Computed values

Q: What does DFT-r2SCAN give for C-substituted GaAlAs2 (P-4m2, 6.25% of Al atoms replaced, dopant density 6.8×10²⁰ cm⁻³) (ordered alloy, neutral dopants in a periodic supercell, undoped r2SCAN lattice parameters) (remark: not checked against measurements)?
A: The mean lattice strain Δa/a on cell relaxation is -0.440 %, the c-axis lattice strain upon cell relaxation is -0.444 %, the basal-plane strain upon cell relaxation is -0.438 %, the dopant lattice expansion coefficient β = (Δa/a)/N is -6.44 Å³ and the calculated bandgap variation arising from impurity-induced lattice strain alone is 0.042 eV.

Q: What does DFT-PBEsol give for the band of the symmetric N-C stretch of CH3 bonded to N (mixed with the rock of CH3 bonded to N; the higher in wavenumber of 2 such; one mode per cell) at the reacting site after the step SiMe2(NMe2)2 → SiMe2(NMe2)* + NMe2* on bare α-Al2O3(0001) (1.4 nm² cell) (remark: not checked against measurements; other bonds also changed, which the equation doesn't show; the product may have lower forms)?
A: The integrated IR absorption intensity per cell, polarised along the surface normal is 46 km/mol.

Task: estimate the r2SCAN+rVV10 result for initially bare cubic TaN(100), after adsorbing 5.2 H per nm² (0.77 nm² cell) (remark: r2SCAN+rVV10's magnetism here may be an artefact; the slab may be too thin; the starting surface has a lower form).
Answer: mean Bader charge of added H bonded to 1 Ta -0.46 e and d_H-Ta (avg.), added H bound to 1 Ta 1.783 angstrom

Task: estimate the r2SCAN+rVV10 result for the reaction CoCp2 → Co(C5H5)* + C5H5* (dissociative adsorption) on clean aluminum (111) surface (surface supercell of 1.10 nm²) (remark: the saddle covers only a later part of the step).
Answer: length of the shortest of 5 scissile Co–C bonds in the TS geometry 2.55 angstrom, TS bond length r(Co–C), longest of 5 bonds broken in the reaction 4.09 angstrom and lower bound on the TS imaginary frequency 105 cm^-1

Task: estimate the DD-PBE0 on HSE06 geometries result for a nearest-neighbor Si_{Hf}–Mg_{Hf} pair in baddeleyite-type hafnia (charge -1, spin 1/2, about C1 symmetry, nucleus: Si with 5 O at 1.67 to 1.84 Å, part of the defect, 1.72 Å from the atom with the most spin) (remark: this charge is never the stable one; the isotropic part lacks core polarization).
Answer: A_iso(²⁹Si) 21.4 MHz and anisotropic part b of the silicon-29 hyperfine interaction (where A∥ = a + 2b) -0.55 MHz

Task: estimate the r2SCAN with semicore states result for an O atom (bonded to 3 Ga at 1.86 to 1.88 Å) in a-In–Ga–Zn–O with cation ratio In:Ga:Zn = 1:4:1 (pristine, quenched model 6) (remark: such values missed their lab check; a learned potential made the glass).
Answer: ¹⁷O quadrupolar coupling constant C_Q 6.47 MHz

Task: estimate the CCSD(T)//ωB97X-D3(BJ) result for the gas-phase dissociative ionization e⁻ + Co(CO)(NO)(N2) → Co(CO)(NO) + N2⁺ + 2 e⁻ (remark: not checked against measurements; some of this molecule's thresholds have a large triples correction).
Answer: thermodynamic threshold energy at 0 K 16.36 eV

Q: What does HSE06+D3(BJ)//r2SCAN+rVV10 give for 4-atom Bi cluster on the clean buckled-dimer Ge(100)-p(2×2) surface (most favorable adsorption geometry found, cluster unreacted with the surface) (remark: the same calculation in r2SCAN+rVV10 missed its lab check; may include a change of the surface itself)?
A: The binding energy per atom relative to isolated adatoms (positive = bound) is 0.67 eV.